DFT results

Calculations on tetragonal Cs2SnBr4Cl2 (No. 139) with SCAN (remark: doubtful) yield a hole mass (harmonic mean over directions) of 1.185 m_e.

Calculations on CaZn2P2 (P-3m1) (-3% uniaxial strain along [0001], other dimensions held) with RPBE+D3 yield a hole mass (harmonic mean over directions) of 0.261 m_e, an energy relative to the unstrained cell of 6.439 meV/atom and a uniaxial stress, positive in tension of -3.517 GPa.

Calculations on cubic ordered In0.75Ga0.25P (No. 215) with LAK yield a hole mass (harmonic mean over directions) of 0.225 m_e and an energy of mixing from InP and GaP in the F-43m structure of 19.97 meV/atom.

Calculations on tetragonal ordered CdS0.5Se0.5 (No. 115) with AM05 yield a hole mass (harmonic mean over directions) of 0.216 m_e.

Calculations on rhombohedral KNbO3 with PBEsol (remark: doubtful) yield a hole mass (harmonic mean over directions) of 1.669 m_e.

Calculations on hexagonal ordered Ge0.5Si0.5C (No. 187) (-1% uniaxial strain along [1-100]) with PBE+D3(BJ) yield a hole mass (harmonic mean over directions) of 0.529 m_e, a shear modulus (Hill average) of 52.85 GPa, a Young's modulus (Hill average) of 132.9 GPa, an energy relative to the unstrained cell of 1.969 meV/atom and a uniaxial stress, positive in tension of -4.242 GPa.

With PBEsol, we obtain for ZrSiC2 (P63mc) a hole mass (harmonic mean over directions) of 0.705 m_e.

Calculations on trigonal GaAl2P2As (No. 156) (on the lattice of InAl2P2As) with PBEsol yield a hole mass (harmonic mean over directions) of 0.181 m_e.

Calculations on alpha-alane (AlH3) (at 20 GPa) with PBE yield a hole mass (harmonic mean over directions) of 0.706 m_e.

With PBEsol, we obtain for trigonal CaZn2As2 (No. 164) (at 2 GPa) a hole mass (harmonic mean over directions) of 0.149 m_e.

With PBEsol+D3(BJ), we obtain for T2-MgAl2C2 (+2% uniaxial strain along [11-20]) (remark: doubtful) a hole mass (harmonic mean over directions) of 0.597 m_e.

Calculations on tetragonal Ga2AlAs3 (No. 119) with GLLB-SC yield a hole mass (harmonic mean over directions) of 0.170 m_e.